| Crystal | Space group | Method | Electronic DOS at the Fermi energy [per eV per atom] |
|---|---|---|---|
| Ca2RhSnGe | C2/m | DFT-r2SCAN | 0.38 |